Relaxed structures from a DFT study of Si at the Σ5 (001) twist grain boundary in fcc Al

They can include metastable forms and reference structures, such as a clean host or a free molecule. Learned potentials proposed many of the starting structures, and made any amorphous part.

A periodic cell (Al149Si), relaxed in r2SCAN with the first 20 atoms held:
150
Lattice="6.3161 6.3161 0 -6.3161 6.3161 0 0.5753 -1.768 30.5268" pbc="T T T"
Al 0.303 0.97 0.214
Al -0.985 3.442 0.216
Al -2.173 6.007 0.222
Al 4.143 6.007 0.222
Al 0.303 7.286 0.214
Al -3.449 8.474 0.224
Al 2.867 8.474 0.224
Al -0.985 9.758 0.216
Al 2.767 1.042 28.314
Al 0.304 2.322 28.31
Al -2.262 3.508 28.323
Al 4.054 3.507 28.323
Al -4.736 4.795 28.318
Al 1.58 4.795 28.318
Al 2.767 7.358 28.314
Al 0.304 8.638 28.31
Al -0.988 6.083 28.615
Al 5.328 6.083 28.615
Al 2.159 2.946 30.447
Al 2.159 9.262 30.447
Al 0.953 2.858 2.132
Al -2.869 4.101 2.132
Al 3.446 4.102 2.133
Al -0.287 5.354 2.13
Al -4.111 6.594 2.134
Al 2.206 6.595 2.134
Al 0.954 9.174 2.132
Al -0.289 11.67 2.129
Al -1.577 1.57 2.212
Al -1.576 7.886 2.211
Al 0.327 0.947 4.145
Al -0.952 3.477 4.145
Al -4.737 4.729 4.145
Al 1.579 4.73 4.146
Al -2.205 5.986 4.146
Al 4.111 5.988 4.145
Al 0.328 7.263 4.145
Al -3.482 8.515 4.144
Al 2.834 8.514 4.145
Al -0.952 9.794 4.145
Al -1.578 1.576 6.146
Al -2.843 4.097 6.148
Al 3.474 4.099 6.149
Al -0.313 5.367 6.15
Al -1.578 7.892 6.145
Al -0.314 11.685 6.149
Al 0.945 2.84 6.151
Al -4.1 6.625 6.151
Al 2.214 6.626 6.151
Al 0.945 9.155 6.15
Al 0.318 0.944 8.139
Al -0.94 3.472 8.139
Al -4.734 4.733 8.143
Al 1.581 4.733 8.144
Al -2.209 5.998 8.14
Al 4.103 5.998 8.138
Al 0.319 7.256 8.14
Al -3.471 8.528 8.141
Al 2.845 8.525 8.14
Al -0.944 9.788 8.14
Al -1.575 1.581 10.136
Al -2.828 4.112 10.14
Al 3.477 4.112 10.149
Al -0.314 5.363 10.148
Al 5.991 5.363 10.14
Al -4.107 6.641 10.14
Al -1.575 7.896 10.135
Al 0.955 9.146 10.142
Al 0.955 2.841 10.152
Al 2.207 6.63 10.152
Si 1.579 4.741 12.026
Al 2.869 2.21 12.145
Al -0.946 3.455 12.147
Al -4.738 4.741 12.072
Al -2.2 6.036 12.148
Al 4.112 6.032 12.145
Al 0.294 7.271 12.148
Al 2.875 8.525 12.149
Al -0.953 9.765 12.149
Al 0.289 0.958 12.153
Al 0.987 2.887 14.039
Al 3.428 4.154 14.029
Al -0.281 5.342 14.043
Al 2.18 6.605 14.033
Al -2.862 4.159 14.054
Al 6.01 5.334 14.066
Al -4.146 6.627 14.059
Al 0.993 9.179 14.063
Al -1.579 1.6 14.359
Al -1.58 7.917 14.357
Al -4.744 4.78 16.184
Al 1.575 4.778 16.161
Al 0.287 2.222 16.478
Al -2.179 3.506 16.484
Al 4.137 3.514 16.471
Al -0.995 6.063 16.473
Al 5.321 6.071 16.484
Al -3.468 7.36 16.475
Al 2.841 7.359 16.463
Al 0.279 8.54 16.49
Al 0.939 0.347 18.388
Al 2.192 2.928 18.383
Al -0.3 4.167 18.385
Al -2.884 5.422 18.384
Al 3.428 5.424 18.379
Al 0.938 6.659 18.383
Al 2.19 9.24 18.389
Al -0.303 10.487 18.389
Al -1.595 1.635 18.463
Al -1.595 7.952 18.464
Al 0.308 2.266 20.395
Al -2.222 3.544 20.395
Al 4.091 3.545 20.395
Al -4.755 4.797 20.4
Al 1.562 4.797 20.398
Al -0.97 6.051 20.395
Al 5.344 6.052 20.395
Al -3.504 7.331 20.395
Al 2.813 7.329 20.396
Al 0.308 8.582 20.395
Al 0.92 0.383 22.397
Al -1.605 1.642 22.391
Al 2.191 2.906 22.402
Al -0.333 4.166 22.395
Al -2.865 5.432 22.396
Al 3.451 5.432 22.397
Al 0.919 6.697 22.399
Al -1.606 7.959 22.391
Al 2.191 9.222 22.401
Al -0.334 10.482 22.396
Al 2.809 1.005 24.397
Al 0.279 2.281 24.397
Al -2.228 3.535 24.398
Al 4.089 3.535 24.398
Al -4.76 4.813 24.398
Al 1.556 4.813 24.398
Al -0.976 6.067 24.394
Al 5.34 6.067 24.394
Al 2.809 7.321 24.397
Al 0.278 8.598 24.397
Al 2.18 2.913 26.328
Al 2.18 9.23 26.328
Al 0.888 0.379 26.407
Al -1.605 1.623 26.406
Al -0.353 4.203 26.408
Al 5.964 4.203 26.408
Al -2.847 5.442 26.411
Al 3.47 5.441 26.412
Al 0.888 6.695 26.407
Al -1.605 7.938 26.406

A periodic cell (Al149Si), relaxed in r2SCAN with the first 20 atoms held:
150
Lattice="6.3161 6.3161 0 -6.3161 6.3161 0 0.5753 -1.768 30.5268" pbc="T T T"
Al 0.303 0.97 0.214
Al -0.985 3.442 0.216
Al -2.173 6.007 0.222
Al 4.143 6.007 0.222
Al 0.303 7.286 0.214
Al -3.449 8.474 0.224
Al 2.867 8.474 0.224
Al -0.985 9.758 0.216
Al 2.767 1.042 28.314
Al 0.304 2.322 28.31
Al -2.262 3.508 28.323
Al 4.054 3.507 28.323
Al -4.736 4.795 28.318
Al 1.58 4.795 28.318
Al 2.767 7.358 28.314
Al 0.304 8.638 28.31
Al -0.988 6.083 28.615
Al 5.328 6.083 28.615
Al 2.159 2.946 30.447
Al 2.159 9.262 30.447
Al 0.953 2.857 2.13
Al -2.869 4.102 2.131
Al 3.447 4.101 2.131
Al -0.287 5.354 2.127
Al -4.111 6.595 2.133
Al 2.206 6.595 2.133
Al 0.953 9.174 2.13
Al -0.288 11.671 2.126
Al -1.576 1.569 2.209
Al -1.576 7.887 2.209
Al 0.327 0.946 4.142
Al -0.951 3.477 4.142
Al -4.736 4.73 4.143
Al 1.58 4.73 4.143
Al -2.206 5.988 4.143
Al 4.11 5.987 4.143
Al 0.327 7.263 4.142
Al -3.483 8.515 4.141
Al 2.835 8.514 4.142
Al -0.951 9.794 4.141
Al -1.579 1.577 6.141
Al 0.946 2.839 6.144
Al -2.843 4.098 6.144
Al 3.472 4.099 6.143
Al -0.313 5.368 6.144
Al -4.101 6.625 6.144
Al 2.215 6.626 6.145
Al -1.577 7.892 6.139
Al 0.946 9.155 6.144
Al -0.314 11.683 6.145
Al 0.318 0.941 8.132
Al -0.942 3.47 8.133
Al -4.735 4.732 8.136
Al 1.581 4.734 8.138
Al -2.212 5.998 8.132
Al 4.105 6 8.133
Al 0.318 7.257 8.133
Al -3.469 8.528 8.133
Al 2.847 8.527 8.134
Al -0.941 9.787 8.133
Al -1.576 1.579 10.133
Al 0.956 2.831 10.136
Al -2.83 4.109 10.137
Al 3.486 4.111 10.135
Al -0.322 5.362 10.135
Al 5.993 5.362 10.137
Al -4.107 6.637 10.136
Al 2.208 6.639 10.135
Al -1.575 7.895 10.132
Al 0.956 9.148 10.137
Al 0.29 0.952 12.148
Al 2.873 2.209 12.144
Al -0.949 3.451 12.147
Al -4.737 4.739 12.07
Al 1.578 4.74 12.063
Al -2.202 6.031 12.145
Al 4.113 6.031 12.145
Al 2.874 8.526 12.145
Al -0.947 9.765 12.147
Al 0.292 7.267 12.15
Al 3.45 4.153 14.046
Al 0.991 2.867 14.055
Al -2.864 4.151 14.053
Al -0.298 5.333 14.06
Al 6.013 5.338 14.066
Al -4.138 6.622 14.058
Al 2.176 6.616 14.054
Al 0.991 9.179 14.065
Al -1.577 1.599 14.368
Al -1.577 7.912 14.367
Si 1.575 4.775 16.057
Al -4.743 4.781 16.186
Al 0.299 2.258 16.491
Al -2.182 3.502 16.489
Al 4.108 3.526 16.488
Al -0.966 6.056 16.487
Al 5.325 6.079 16.489
Al 2.831 7.332 16.477
Al -3.463 7.355 16.479
Al 0.274 8.549 16.496
Al 0.935 0.348 18.39
Al 2.193 2.933 18.397
Al -0.298 4.172 18.398
Al -2.882 5.428 18.386
Al 3.426 5.424 18.391
Al 0.938 6.662 18.399
Al 2.196 9.246 18.391
Al -0.304 10.487 18.392
Al -1.595 1.638 18.469
Al -1.595 7.955 18.47
Al 0.306 2.265 20.404
Al -2.22 3.549 20.4
Al 4.094 3.545 20.403
Al -4.754 4.8 20.402
Al 1.563 4.799 20.403
Al -0.973 6.057 20.404
Al 5.342 6.051 20.399
Al -3.507 7.337 20.399
Al 2.816 7.334 20.405
Al 0.312 8.583 20.4
Al 0.92 0.385 22.401
Al -1.605 1.643 22.393
Al 2.193 2.908 22.406
Al -0.332 4.167 22.4
Al -2.864 5.433 22.4
Al 3.451 5.433 22.4
Al 0.919 6.7 22.403
Al -1.606 7.96 22.395
Al 2.191 9.224 22.405
Al -0.334 10.487 22.399
Al 2.807 1.007 24.398
Al 0.279 2.281 24.4
Al -2.226 3.535 24.399
Al 4.089 3.538 24.401
Al -4.76 4.814 24.401
Al 1.556 4.814 24.4
Al -0.976 6.068 24.398
Al 5.339 6.07 24.396
Al 2.81 7.322 24.4
Al 0.279 8.597 24.399
Al 2.179 2.912 26.33
Al 2.179 9.23 26.33
Al 0.889 0.379 26.409
Al -1.603 1.623 26.409
Al -0.352 4.204 26.41
Al 5.964 4.204 26.41
Al -2.846 5.443 26.413
Al 3.471 5.442 26.413
Al 0.889 6.695 26.409
Al -1.605 7.94 26.406

A periodic cell (Al150Si), relaxed in r2SCAN with the first 20 atoms held:
151
Lattice="6.3161 6.3161 0 -6.3161 6.3161 0 0.5753 -1.768 30.5268" pbc="T T T"
Al 0.303 0.97 0.214
Al -0.985 3.442 0.216
Al -2.173 6.007 0.222
Al 4.143 6.007 0.222
Al 0.303 7.286 0.214
Al -3.449 8.474 0.224
Al 2.867 8.474 0.224
Al -0.985 9.758 0.216
Al 2.767 1.042 28.314
Al 0.304 2.322 28.31
Al -2.262 3.508 28.323
Al 4.054 3.507 28.323
Al -4.736 4.795 28.318
Al 1.58 4.795 28.318
Al 2.767 7.358 28.314
Al 0.304 8.638 28.31
Al -0.988 6.083 28.615
Al 5.328 6.083 28.615
Al 2.159 2.946 30.447
Al 2.159 9.262 30.447
Al 0.962 2.842 2.122
Al -2.859 4.085 2.122
Al 3.456 4.085 2.121
Al -0.276 5.338 2.117
Al -4.102 6.577 2.121
Al 2.214 6.579 2.123
Al 0.962 9.157 2.123
Al -0.275 11.654 2.116
Al -1.565 1.553 2.199
Al -1.563 7.869 2.198
Al 0.347 0.912 4.12
Al -0.931 3.444 4.127
Al -4.714 4.695 4.126
Al 1.601 4.693 4.128
Al -2.182 5.954 4.126
Al 4.132 5.95 4.123
Al 0.35 7.226 4.126
Al -3.461 8.481 4.123
Al 2.855 8.48 4.125
Al -0.928 9.759 4.125
Al -1.544 1.521 6.112
Al 0.977 2.785 6.118
Al -2.813 4.044 6.12
Al 3.508 4.046 6.118
Al -0.28 5.316 6.118
Al -4.072 6.575 6.116
Al 2.252 6.574 6.118
Al -1.546 7.84 6.116
Al 0.977 9.105 6.118
Al -0.282 11.635 6.116
Al 0.36 0.87 8.103
Al -0.903 3.39 8.1
Al -4.698 4.666 8.107
Al 1.633 4.658 8.095
Al -2.176 5.929 8.095
Al 4.155 5.931 8.108
Al 0.367 7.196 8.093
Al -3.433 8.457 8.103
Al 2.892 8.451 8.105
Al -0.898 9.73 8.101
Al -0.245 5.276 10.041
Al -1.501 1.477 10.121
Al 0.999 2.724 10.103
Al -2.796 4.014 10.09
Al 3.534 4.036 10.098
Al 6.051 5.286 10.127
Al -4.074 6.537 10.105
Al 2.277 6.557 10.101
Al -1.52 7.82 10.061
Al 1.006 9.076 10.106
Al -2.064 5.893 11.949
Al 1.605 4.674 11.994
Al 2.905 2.115 12.059
Al -0.88 3.345 12.076
Al -4.71 4.642 12.116
Al 0.363 7.199 12.104
Al 2.93 8.424 12.074
Al -0.904 9.649 12.078
Al 4.206 5.91 12.167
Al 0.372 0.81 12.264
Al -3.599 6.528 13.944
Al 0.939 2.912 14.045
Al -2.759 4.041 13.984
Al 3.353 3.995 13.992
Al -0.323 5.347 14.038
Al 2.228 6.469 14.01
Al 1.216 8.996 14.12
Al -1.695 1.554 14.306
Al 5.853 4.765 14.307
Al -1.405 8.015 14.363
Si 0.604 0.586 15.038
Al -4.683 4.765 16.242
Al 1.552 4.847 16.194
Al 2.734 7.459 16.427
Al -2.204 3.564 16.503
Al 4.099 3.612 16.486
Al -1.03 6.136 16.472
Al -3.498 7.46 16.467
Al 0.212 8.655 16.532
Al 0.233 2.446 16.628
Al 5.15 6.136 16.597
Al 0.892 0.416 18.413
Al 2.156 2.995 18.442
Al -2.929 5.509 18.396
Al 3.334 5.491 18.444
Al 0.885 6.75 18.408
Al 2.16 9.304 18.429
Al -0.346 10.563 18.438
Al -1.664 1.71 18.506
Al -0.372 4.297 18.476
Al -1.642 8.027 18.484
Al 0.263 2.328 20.425
Al -2.271 3.613 20.436
Al 4.053 3.603 20.431
Al -4.789 4.862 20.428
Al -1.014 6.133 20.442
Al 5.304 6.116 20.432
Al -3.546 7.386 20.423
Al 2.766 7.391 20.442
Al 0.266 8.648 20.426
Al 1.516 4.863 20.451
Al 0.89 0.431 22.421
Al -1.639 1.691 22.416
Al 2.157 2.951 22.426
Al -0.37 4.214 22.425
Al -2.9 5.481 22.421
Al 3.421 5.477 22.424
Al 0.887 6.747 22.427
Al -1.64 8.009 22.423
Al 2.155 9.27 22.427
Al -0.361 10.53 22.421
Al 2.789 1.036 24.415
Al 0.256 2.312 24.417
Al -2.25 3.568 24.418
Al 4.068 3.569 24.414
Al -4.783 4.845 24.414
Al 1.534 4.841 24.415
Al -0.998 6.099 24.416
Al 5.321 6.099 24.412
Al 2.787 7.351 24.417
Al 0.255 8.63 24.417
Al 2.169 2.93 26.339
Al 2.168 9.248 26.336
Al 0.874 0.393 26.42
Al -1.616 1.639 26.414
Al -0.363 4.22 26.419
Al 5.952 4.218 26.421
Al -2.855 5.458 26.421
Al 3.461 5.457 26.422
Al 0.875 6.71 26.416
Al -1.616 7.955 26.416

A periodic cell (Al149Si), relaxed in r2SCAN with the first 20 atoms held:
150
Lattice="6.3161 6.3161 0 -6.3161 6.3161 0 0.5753 -1.768 30.5268" pbc="T T T"
Al 0.303 0.97 0.214
Al -0.985 3.442 0.216
Al -2.173 6.007 0.222
Al 4.143 6.007 0.222
Al 0.303 7.286 0.214
Al -3.449 8.474 0.224
Al 2.867 8.474 0.224
Al -0.985 9.758 0.216
Al 2.767 1.042 28.314
Al 0.304 2.322 28.31
Al -2.262 3.508 28.323
Al 4.054 3.507 28.323
Al -4.736 4.795 28.318
Al 1.58 4.795 28.318
Al 2.767 7.358 28.314
Al 0.304 8.638 28.31
Al -0.988 6.083 28.615
Al 5.328 6.083 28.615
Al 2.159 2.946 30.447
Al 2.159 9.262 30.447
Al 0.952 2.863 2.132
Al -2.87 4.107 2.133
Al 3.445 4.107 2.134
Al -0.289 5.361 2.13
Al -4.112 6.602 2.136
Al 2.204 6.602 2.136
Al 0.952 9.181 2.131
Al -0.289 11.676 2.129
Al -1.576 1.577 2.212
Al -1.577 7.893 2.211
Al 0.323 0.96 4.145
Al -0.953 3.491 4.145
Al -4.74 4.744 4.147
Al 1.577 4.743 4.146
Al -2.208 6 4.145
Al 4.109 6 4.147
Al 0.324 7.275 4.144
Al -3.485 8.529 4.144
Al 2.832 8.528 4.143
Al -0.953 9.807 4.144
Al -1.581 1.596 6.146
Al 0.94 2.859 6.149
Al -2.847 4.119 6.15
Al 3.468 4.118 6.15
Al -0.318 5.386 6.149
Al -4.105 6.647 6.15
Al -1.582 7.912 6.145
Al 0.941 9.175 6.15
Al -0.318 11.704 6.149
Al 2.21 6.644 6.151
Al 0.311 0.968 8.138
Al 2.84 2.238 8.141
Al -0.946 3.496 8.14
Al -4.739 4.761 8.143
Al 1.575 4.759 8.143
Al -2.216 6.025 8.138
Al 4.099 6.025 8.138
Al 0.311 7.282 8.14
Al 2.84 8.553 8.138
Al -0.948 9.812 8.137
Al -1.588 1.611 10.142
Al 0.947 2.865 10.144
Al -2.837 4.143 10.143
Al 3.477 4.143 10.144
Al 5.985 5.397 10.136
Al -4.113 6.675 10.143
Al 2.203 6.669 10.146
Al -1.582 7.929 10.143
Al 0.947 9.181 10.14
Al -0.328 5.396 10.152
Al 0.28 0.99 12.147
Al -4.744 4.777 12.061
Al 1.583 4.772 12.081
Al 4.11 6.07 12.149
Al -0.963 9.818 12.146
Al 2.868 2.247 12.166
Al -0.964 3.484 12.154
Al -2.219 6.07 12.158
Al 0.284 7.316 12.158
Al 2.854 8.565 12.159
Si 6.018 5.409 13.984
Al 0.99 2.907 14.06
Al -2.882 4.191 14.067
Al 3.488 4.215 14.087
Al -0.305 5.373 14.056
Al -4.197 6.643 14.073
Al 2.159 6.669 14.063
Al 0.938 9.27 14.063
Al -1.583 1.629 14.349
Al -1.6 7.936 14.359
Al -4.735 4.751 16.189
Al 1.567 4.767 16.186
Al 5.328 6.001 16.384
Al 0.284 2.187 16.472
Al -2.175 3.486 16.487
Al 4.118 3.453 16.501
Al -0.994 6.047 16.487
Al -3.467 7.315 16.485
Al 2.876 7.323 16.483
Al 0.299 8.509 16.476
Al 0.928 0.311 18.37
Al 2.188 2.895 18.391
Al -0.297 4.14 18.388
Al -2.882 5.396 18.392
Al 3.446 5.395 18.377
Al 0.946 6.634 18.389
Al 2.194 9.213 18.389
Al -0.3 10.461 18.369
Al -1.581 1.597 18.455
Al -1.583 7.924 18.474
Al 0.31 2.242 20.395
Al -2.219 3.516 20.393
Al 4.097 3.52 20.395
Al -4.754 4.774 20.396
Al 1.569 4.775 20.399
Al -0.965 6.026 20.399
Al 5.352 6.025 20.391
Al -3.503 7.304 20.393
Al 2.821 7.305 20.394
Al 0.312 8.562 20.395
Al 0.922 0.363 22.398
Al -1.602 1.622 22.391
Al 2.194 2.887 22.4
Al -0.33 4.147 22.395
Al -2.863 5.415 22.395
Al 3.455 5.415 22.397
Al 0.923 6.681 22.395
Al -1.603 7.941 22.39
Al 2.195 9.204 22.399
Al -0.331 10.464 22.395
Al 2.812 0.993 24.396
Al 0.28 2.269 24.398
Al -2.225 3.523 24.397
Al 4.091 3.522 24.397
Al -4.758 4.801 24.397
Al 1.557 4.801 24.396
Al -0.974 6.056 24.393
Al 5.342 6.055 24.395
Al 2.812 7.309 24.397
Al 0.28 8.586 24.398
Al 2.181 2.907 26.328
Al 2.182 9.223 26.328
Al 0.887 0.372 26.407
Al -1.604 1.617 26.408
Al -0.351 4.197 26.408
Al 5.965 4.196 26.407
Al -2.844 5.437 26.411
Al 3.471 5.436 26.411
Al 0.888 6.689 26.406
Al -1.604 7.934 26.406

A periodic cell (Al149Si), relaxed in r2SCAN with the first 20 atoms held:
150
Lattice="6.3161 6.3161 0 -6.3161 6.3161 0 0.5753 -1.768 30.5268" pbc="T T T"
Al 0.303 0.97 0.214
Al -0.985 3.442 0.216
Al -2.173 6.007 0.222
Al 4.143 6.007 0.222
Al 0.303 7.286 0.214
Al -3.449 8.474 0.224
Al 2.867 8.474 0.224
Al -0.985 9.758 0.216
Al 2.767 1.042 28.314
Al 0.304 2.322 28.31
Al -2.262 3.508 28.323
Al 4.054 3.507 28.323
Al -4.736 4.795 28.318
Al 1.58 4.795 28.318
Al 2.767 7.358 28.314
Al 0.304 8.638 28.31
Al -0.988 6.083 28.615
Al 5.328 6.083 28.615
Al 2.159 2.946 30.447
Al 2.159 9.262 30.447
Al 0.955 2.865 2.131
Al -2.868 4.107 2.132
Al 3.449 4.107 2.133
Al -0.288 5.36 2.129
Al -4.109 6.601 2.135
Al 2.207 6.602 2.135
Al 0.955 9.18 2.131
Al -0.287 11.676 2.129
Al -1.575 1.576 2.211
Al -1.575 7.893 2.211
Al 0.328 0.96 4.144
Al -0.95 3.491 4.144
Al -4.734 4.742 4.145
Al 1.581 4.743 4.146
Al -2.203 6 4.144
Al 4.113 6 4.146
Al 0.329 7.275 4.144
Al -3.48 8.529 4.144
Al 2.836 8.528 4.144
Al -0.949 9.806 4.145
Al -1.576 1.595 6.144
Al 0.948 2.858 6.149
Al -2.84 4.117 6.147
Al 3.477 4.117 6.148
Al -0.311 5.388 6.149
Al -4.097 6.646 6.148
Al 2.218 6.645 6.15
Al -1.576 7.911 6.144
Al -0.312 11.703 6.149
Al 0.948 9.175 6.15
Al 0.322 0.966 8.137
Al 2.85 2.237 8.138
Al -0.938 3.497 8.138
Al -4.73 4.76 8.141
Al 1.587 4.758 8.143
Al -2.209 6.026 8.136
Al 4.11 6.024 8.138
Al 0.32 7.284 8.139
Al 2.85 8.553 8.139
Al -0.937 9.812 8.139
Al -1.568 1.608 10.14
Al 0.961 2.864 10.142
Al -2.828 4.145 10.141
Al 3.491 4.139 10.14
Al -0.323 5.397 10.144
Al 6.001 5.395 10.144
Al -4.103 6.675 10.145
Al 2.215 6.671 10.138
Al -1.575 7.928 10.141
Al 0.959 9.184 10.146
Al -4.723 4.788 12.084
Al 1.592 4.776 12.066
Al 4.122 6.066 12.149
Al 0.295 7.307 12.146
Al -0.946 9.806 12.149
Al 0.307 0.991 12.161
Al 2.874 2.241 12.17
Al -0.953 3.489 12.15
Al -2.213 6.074 12.165
Al 2.877 8.562 12.151
Al 0.973 2.93 14.044
Al -2.863 4.202 14.072
Al 3.468 4.194 14.067
Al -0.298 5.388 14.054
Al 6.045 5.379 14.058
Al 2.177 6.651 14.055
Al 0.998 9.213 14.059
Al -4.136 6.697 14.159
Al -1.583 1.617 14.358
Al -1.567 7.951 14.352
Al -4.747 4.757 16.192
Al 1.556 4.767 16.185
Al 0.323 2.169 16.455
Al 4.089 3.426 16.483
Al -2.178 3.472 16.487
Al 5.309 6.028 16.479
Al -1.046 6.054 16.468
Al 2.846 7.328 16.483
Al 0.27 8.511 16.476
Si -3.46 7.289 16.557
Al 0.939 0.313 18.387
Al 2.183 2.881 18.395
Al -0.303 4.137 18.374
Al -2.891 5.394 18.394
Al 3.428 5.385 18.381
Al 0.925 6.631 18.38
Al 2.179 9.213 18.387
Al -0.318 10.451 18.381
Al -1.586 1.608 18.459
Al -1.598 7.921 18.479
Al 0.303 2.243 20.395
Al -2.229 3.518 20.396
Al 4.088 3.518 20.401
Al -4.762 4.772 20.399
Al 1.559 4.77 20.397
Al -0.971 6.022 20.394
Al 5.342 6.027 20.394
Al -3.506 7.302 20.404
Al 2.811 7.303 20.388
Al 0.305 8.558 20.398
Al 0.916 0.364 22.398
Al -1.609 1.623 22.392
Al 2.189 2.887 22.404
Al -0.337 4.147 22.397
Al -2.867 5.413 22.397
Al 3.447 5.415 22.396
Al 0.918 6.681 22.398
Al -1.608 7.938 22.392
Al 2.189 9.203 22.4
Al -0.336 10.463 22.393
Al 2.808 0.991 24.397
Al 0.275 2.269 24.397
Al -2.231 3.524 24.395
Al 4.087 3.523 24.397
Al -4.762 4.799 24.396
Al 1.555 4.8 24.396
Al -0.977 6.055 24.393
Al 5.339 6.054 24.394
Al 2.808 7.309 24.397
Al 0.276 8.586 24.397
Al 2.179 2.906 26.328
Al 2.179 9.223 26.329
Al 0.887 0.373 26.406
Al -1.607 1.617 26.408
Al -0.353 4.197 26.408
Al 5.964 4.196 26.407
Al -2.847 5.435 26.41
Al 3.469 5.436 26.411
Al 0.888 6.689 26.408
Al -1.605 7.932 26.406

A slab (Al150Si), relaxed in r2SCAN with the first 20 atoms held:
151
Lattice="6.3161 6.3161 0 -6.3161 6.3161 0 0 0 41.18" pbc="T T F"
Al 0.295 2.348 18.391
Al -2.271 3.536 18.391
Al -4.74 4.817 18.391
Al 1.576 4.817 18.391
Al -3.552 7.383 18.391
Al 2.764 7.383 18.391
Al 0.295 8.664 18.391
Al -2.271 9.852 18.391
Al -0.988 6.1 18.682
Al 5.328 6.1 18.682
Al 2.17 2.942 20.535
Al 2.17 9.258 20.535
Al -0.396 1.661 20.818
Al -1.58 4.224 20.818
Al -5.428 5.508 20.818
Al 0.888 5.508 20.818
Al -2.864 6.692 20.818
Al 3.452 6.692 20.818
Al -0.396 7.976 20.818
Al -1.58 10.54 20.818
Al 0.275 2.31 6.455
Al -2.25 3.573 6.456
Al -4.777 4.836 6.459
Al 1.536 4.835 6.456
Al -0.988 6.1 6.457
Al 5.328 6.1 6.458
Al -3.512 7.365 6.456
Al 2.801 7.364 6.459
Al 0.274 8.627 6.456
Al -2.251 9.89 6.455
Al -1.62 1.68 8.473
Al 2.17 2.942 8.473
Al -0.356 4.204 8.473
Al -2.882 5.469 8.473
Al 3.433 5.469 8.473
Al -5.409 6.731 8.473
Al 0.906 6.731 8.473
Al -1.621 7.996 8.473
Al 2.17 9.258 8.474
Al -0.356 10.52 8.473
Al 0.275 2.312 10.476
Al -2.252 3.572 10.476
Al -4.778 4.836 10.476
Al 1.539 4.836 10.475
Al -0.988 6.1 10.474
Al 5.328 6.1 10.475
Al -3.515 7.364 10.475
Al 2.801 7.364 10.476
Al 0.276 8.628 10.476
Al -2.251 9.889 10.476
Al -1.624 1.679 12.476
Al 2.17 2.942 12.477
Al -0.353 4.205 12.474
Al -2.882 5.464 12.473
Al 3.435 5.464 12.474
Al -5.411 6.736 12.474
Al 0.905 6.736 12.473
Al -1.623 7.995 12.474
Al 2.17 9.258 12.477
Al -0.352 10.521 12.476
Al 0.265 2.316 14.476
Al -2.243 3.569 14.475
Al -4.774 4.846 14.477
Al 1.543 4.847 14.478
Al -0.988 6.1 14.472
Al 5.328 6.1 14.473
Al -3.52 7.353 14.478
Al 2.797 7.354 14.477
Al 0.266 8.631 14.475
Al -2.241 9.884 14.476
Al 2.17 2.942 16.405
Al 2.17 9.258 16.405
Al -1.614 1.65 16.482
Al -0.363 4.233 16.483
Al -2.856 5.476 16.482
Al 3.459 5.475 16.483
Al -5.435 6.725 16.483
Al 0.879 6.724 16.482
Al -1.614 7.967 16.483
Al -0.363 10.551 16.482
Al -2.278 2.316 22.733
Al 0.301 3.57 22.735
Al -3.521 4.809 22.734
Al 2.797 4.81 22.735
Al -4.774 7.39 22.735
Al 1.545 7.391 22.734
Al -2.277 8.631 22.735
Al 0.301 9.884 22.732
Al -0.988 6.1 22.812
Al 5.328 6.1 22.811
Al -0.363 1.687 24.745
Al 2.17 2.942 24.743
Al -1.614 4.196 24.745
Al -5.399 5.473 24.745
Al 0.914 5.476 24.747
Al -2.89 6.725 24.746
Al 3.423 6.727 24.745
Al -0.362 8.004 24.745
Al 2.17 9.258 24.746
Al -1.613 10.514 24.744
Al 0.279 3.583 26.746
Al 2.81 4.833 26.746
Al 5.328 6.1 26.749
Al -4.786 7.367 26.746
Al -2.255 8.617 26.746
Al -2.251 2.309 26.753
Al -3.511 4.838 26.752
Al -0.988 6.1 26.751
Al 1.535 7.362 26.752
Al 0.275 9.891 26.753
Al -0.355 1.678 28.737
Al 2.17 2.942 28.735
Al -1.617 4.207 28.737
Al -5.408 5.472 28.737
Al 0.906 5.469 28.737
Al -2.882 6.731 28.737
Al 3.432 6.728 28.737
Al -0.359 7.993 28.737
Al 2.17 9.258 28.749
Al -1.621 10.522 28.737
Al -2.249 2.305 30.75
Al 0.275 3.571 30.743
Al -3.507 4.84 30.748
Al 2.801 4.838 30.744
Al -0.988 6.1 30.743
Al 5.328 6.1 30.748
Al -4.777 7.363 30.744
Al 1.531 7.36 30.748
Al -2.252 8.629 30.743
Al 0.272 9.895 30.75
Al -1.636 4.224 32.746
Al -5.428 5.451 32.744
Al 3.451 6.749 32.744
Al -0.34 7.977 32.746
Al 2.17 9.258 32.743
Al -0.334 1.693 32.769
Al 2.17 2.942 32.763
Al 0.923 5.448 32.772
Al -2.899 6.752 32.772
Al -1.642 10.507 32.77
Al -2.256 2.303 34.765
Al 0.24 3.582 34.792
Al -3.509 4.831 34.769
Al 2.807 4.873 34.796
Al -0.988 6.1 34.771
Al 5.328 6.1 34.768
Al -4.784 7.327 34.795
Al 1.532 7.369 34.769
Al -2.216 8.618 34.792
Al 0.28 9.897 34.765
Si 2.17 2.942 36.344
